First-principles data

When the cubic V3Sb(111)/trigonal Hf2N2S(0001) contact is calculated with r2SCAN+rVV10 with HSE06 band edges (remark: this method failed a lab check: a barrier's change between two metals on one substrate), the n-type barrier height is 0.138 eV and the p-type barrier height is 1.61 eV.
When cubic GaAs(111)B covered by tetragonal Th2N2Te(101) is calculated with r2SCAN+rVV10 with HSE06 band edges, the Ev(Th2N2Te) - Ev(GaAs) is -0.914 eV and the Ec(Th2N2Te) - Ec(GaAs) is -0.174 eV.
When rhombohedral Ba3As2O8(01-15) covered by hexagonal CuAlO2(10-10) is calculated with r2SCAN+rVV10 with HSE06 band edges, the Ev(CuAlO2) - Ev(Ba3As2O8) is 2.75 eV and the Ec(CuAlO2) - Ec(Ba3As2O8) is -0.0176 eV.
We ran r2SCAN+rVV10 on orthorhombic SrCaSi(001) grown on cubic BAs(110) and found that its separation work is 1.03 J m⁻², its minimum atom–atom distance between film and substrate is 2.28 Å and its interface dipole (ID) is -2.44 eV.
We ran r2SCAN+rVV10 with HSE06 band edges on cubic InP(110) covered by tetragonal AlInP2(100) [zincblende (110)] and found that its Ev(AlInP2) - Ev(InP) is -0.310 eV and its Ec(AlInP2) - Ec(InP) is 0.495 eV.
We ran HSE06 with spin–orbit coupling on In0.125Al0.375Ga0.5As/In0.5625Al0.4375As grown on InP(001) and found that its Ec(In0.5625Al0.4375As) - Ec(In0.125Al0.375Ga0.5As) is -0.0977 eV, its Ev(In0.125Al0.375Ga0.5As) - Ev(In0.5625Al0.4375As) is 0.169 eV, its theoretical band gap Eg of In0.125Al0.375Ga0.5As is 1.22 eV and its theoretical band gap Eg of In0.5625Al0.4375As is 1.29 eV.
We ran r2SCAN+rVV10 on tetragonal TaRu(101) grown on monoclinic SrBi2O4(100) (remark: this method failed a lab check: work of separation) and found that its separation work is 1.46 J m⁻².
When Ni6SnSi (P4/mmm, no. 123) is calculated with DFT-r2SCAN, the compression modulus is 208 GPa.
We ran r2SCAN+rVV10 on face-centered cubic Al(110) grown on rhombohedral SrCN2(01-12), coincidence cell 2 (remark: this method failed a lab check: work of separation) and found that its separation work is 0.654 J m⁻².
When 1L-WTeS/1L-TiNBr is calculated with r2SCAN+rVV10, the binding energy between the layers is 13.7 meV Å⁻², the interlayer separation is 3.40 Å and the interfacial dipole shift is 0.0605 eV.
We ran r2SCAN+rVV10 on α-Bi2Ti4O11(201) grown on trigonal HfSe2(0001), coincidence cell 2 and found that its separation work is 0.316 J m⁻², its minimum atom–atom distance between film and substrate is 2.98 Å and its interface dipole (ID) is 0.283 eV.
We ran r2SCAN+rVV10 on P41212 MgAs4(101) on F-43m GaAs(100), fit 2 and found that its separation work is 1.32 J m⁻², its minimum atom–atom distance between film and substrate is 2.42 Å and its interface dipole (ID) is -0.486 eV.
When Im-3m Nb(110) on Cmc21 Al4CO4(010) is calculated with r2SCAN+rVV10 with HSE06 band edges (remark: this method failed a lab check: a barrier's change between two metals on one substrate), the n-type barrier height is 1.57 eV and the p-type barrier height is 3.64 eV.
We ran r2SCAN+rVV10 with HSE06 band edges on cubic BP(110) covered by cubic ScAuSn(110) and found that its Ev(ScAuSn) - Ev(BP) is 0.837 eV and its Ec(ScAuSn) - Ec(BP) is -0.958 eV.
We ran r2SCAN+rVV10 on tetragonal FePt(100) grown on hexagonal CuAlO2(10-10) (remark: this method failed a lab check: work of separation) and found that its separation work is 1.14 J m⁻².
We ran r2SCAN+rVV10 on monoclinic CuAl(001) grown on tetragonal ThOS(001) and found that its minimum atom–atom distance between film and substrate is 2.32 Å and its interface dipole (ID) is -0.337 eV.